| compound | system | functional | remark | result |
|---|---|---|---|---|
| formation of Si(OH)3(OP(O)(OH)2) and Ga(OH)3(H2O) from Si(OH)3(OGa(OH)2(H2O)) and H3PO4 in water | undissociated molecules at 1 mol/L in pure water, no explicit solvent | ωB97M-V/SMD//B3LYP-D4 | checked against only a few measurements | Gibbs free energy change for the reaction at 25 °C 17.7 kJ/mol; electronic reaction energy 25.1 kJ/mol |
| the aqueous reaction CH3C(O)OOH + GeH(GeH3)3 → CH3COOH + Ge(OH)(GeH3)3 | undissociated molecules at 1 mol/L in pure water, no explicit solvent | r2SCAN-D4/SMD//B3LYP-D4 | checked against only a few measurements | Gibbs free energy change for the reaction at 25 °C -339.4 kJ/mol |
| H2O + SiH(GeH3)2(SiH3) reaction yielding SiH(OH)(GeH3)2 + SiH4 in water | undissociated molecules at 1 mol/L in pure water, no explicit solvent | PBE0-D3(BJ)/SMD//B3LYP-D4 | checked against only a few measurements | Gibbs free energy change for the reaction at 25 °C -42.4 kJ/mol |
| HF + SiH2(OH)(SiH2OH) reaction yielding SiH2F(OH) + SiH3(OH) in water | undissociated molecules at 1 mol/L in pure water, no explicit solvent | DLPNO-CCSD(T)/CBS//B3LYP-D4 plus ωB97M-V/SMD solvation | checked against only a few measurements; the continuum hydrates HF too weakly | Gibbs free energy change for the reaction at 25 °C -158.5 kJ/mol |
| the aqueous reaction HCl + [Si(OH)3(OIn(OH)3)]⁻ → Si(OH)4 + [InCl(OH)3]⁻ | undissociated molecules at 1 mol/L in pure water, no explicit solvent | r2SCAN-D4/SMD//B3LYP-D4 | checked against only a few measurements | Gibbs free energy change for the reaction at 25 °C -74.8 kJ/mol |
| the aqueous reaction SiCl4 + HF → HCl + SiFCl3 | undissociated molecules at 1 mol/L in pure water, no explicit solvent | DLPNO-CCSD(T)/CBS//B3LYP-D4 plus ωB97M-V/SMD solvation | checked against only a few measurements; the continuum hydrates HF too weakly | Gibbs free energy change for the reaction at 25 °C -40.9 kJ/mol |
| H2O2 + Ge(OH)3(OGeH3) reaction yielding Ge(OH)3(OOH) + GeH3(OH) in water | undissociated molecules at 1 mol/L in pure water, no explicit solvent | LC-ωPBE-D3(BJ)/SMD//B3LYP-D4 | checked against only a few measurements | Gibbs free energy change for the reaction at 25 °C 23.1 kJ/mol |
| CH3C(O)OOH + GeF(SiH3)3 reaction yielding CH3COOH + GeF(SiH3)2(OSiH3) in water | undissociated molecules at 1 mol/L in pure water, no explicit solvent | PBE0-D3(BJ)/SMD//B3LYP-D4 | checked against only a few measurements | Gibbs free energy change for the reaction at 25 °C -417.8 kJ/mol |
| SiF2(OSiH3)2 + H2O2 reaction yielding SiF2(OOH)(OSiH3) + SiH3(OH) in water | undissociated molecules at 1 mol/L in pure water, no explicit solvent | r2SCAN-D4/SMD//B3LYP-D4 | checked against only a few measurements | Gibbs free energy change for the reaction at 25 °C 38.9 kJ/mol |
| the aqueous reaction HCl + Zr(OH)3(OSi(OH)3) → Si(OH)4 + ZrCl(OH)3 | undissociated molecules at 1 mol/L in pure water, no explicit solvent | DLPNO-CCSD(T)/CBS//B3LYP-D4 plus ωB97M-V/SMD solvation | checked against only a few measurements | Gibbs free energy change for the reaction at 25 °C -29.2 kJ/mol |
| the aqueous reaction CH3C(O)OOH + H13FSi9 (SMILES F[Si]12[SiH2][SiH]3[SiH2][SiH]([SiH2][SiH]1[SiH2]3)[SiH2]2) → CH3COOH + H13FOSi9 (SMILES F[Si]12O[SiH]3[SiH2][SiH]([SiH2][SiH]([SiH2]3)[SiH2]1)[SiH2]2) | undissociated molecules at 1 mol/L in pure water, no explicit solvent | LC-ωPBE-D3(BJ)/SMD//B3LYP-D4 | checked against only a few measurements | Gibbs free energy change for the reaction at 25 °C -503.0 kJ/mol |
| HCl + S(GeH3)(GeH2OH) reaction yielding GeH2Cl(OH) + SH(GeH3) in water | undissociated molecules at 1 mol/L in pure water, no explicit solvent | r2SCAN-D4/SMD//B3LYP-D4 | checked against only a few measurements | Gibbs free energy change for the reaction at 25 °C -31.1 kJ/mol |
| the aqueous reaction HF + Si(NH2)2(SiH3)(NHSiH3) → SiH3(NH2) + SiF(NH2)2(SiH3) | undissociated molecules at 1 mol/L in pure water, no explicit solvent | LC-ωPBE-D3(BJ)/SMD//B3LYP-D4 | checked against only a few measurements; the continuum hydrates HF too weakly | Gibbs free energy change for the reaction at 25 °C -77.0 kJ/mol |
| transformation of Hf(NH2)3(NHHf(NH2)3) into HfCl(NH2)3 and Hf(NH2)4 by reaction with HCl under aqueous conditions | undissociated molecules at 1 mol/L in pure water, no explicit solvent | DLPNO-CCSD(T)/CBS//B3LYP-D4 plus ωB97M-V/SMD solvation | checked against only a few measurements | Gibbs free energy change for the reaction at 25 °C -105.0 kJ/mol |
| HCl + Zr(OH)3(NHZrF3) reaction yielding ZrF3Cl + Zr(OH)3(NH2) in water | undissociated molecules at 1 mol/L in pure water, no explicit solvent | PBE0-D3(BJ)/SMD//B3LYP-D4 | checked against only a few measurements | Gibbs free energy change for the reaction at 25 °C -79.0 kJ/mol |
| HCl + Si(OH)3(NHSiH3) reaction yielding SiH3(NH2) + SiCl(OH)3 in water | undissociated molecules at 1 mol/L in pure water, no explicit solvent | r2SCAN-D4/SMD//B3LYP-D4 | checked against only a few measurements | Gibbs free energy change for the reaction at 25 °C -31.1 kJ/mol |